First-principles data

According to r2SCAN molecular dynamics, the recoil ejection of O from the surface of rearranged form of fluorinated β-Ga2O3(010), with terminal F and bridging F (initial kinetic energy 10.05 eV on the O atom 1.75 Å beneath the highest atom (O-Ga bonds to the surface: 3), velocity 25° from the outward normal at a random open azimuth, 1.37 nm² cell, 0 K, one trajectory) has a greatest force pulling the O back of 5.55 eV/Å, a rise of the O at the greatest force of 1.23 Å, an angle of its flight from the normal (as the O comes clear) of 12 degrees, a kinetic energy of its lateral motion (as the O comes clear) of 0.03 eV, a kinetic energy of the slab (as the O comes clear) of 0.80 eV and a largest displacement in the slab (as the O comes clear) of 0.54 Å.